Computed values

Q: What does r2SCAN+rVV10 give for a free-standing HfO₂ slab (parent phase: polar orthorhombic Pca21, orientation: (111), cation layers: 10) (polar axis c, bare) (remark: not checked against measurements)?
A: The ECN of cation layer 7 from the P+ surface is 6.6, the ECN of cation layer 8 from the P+ surface is 6.6, the ECN of cation layer 9 from the P+ surface is 6.7 and the ECN of cation layer 10 from the P+ surface is 5.7.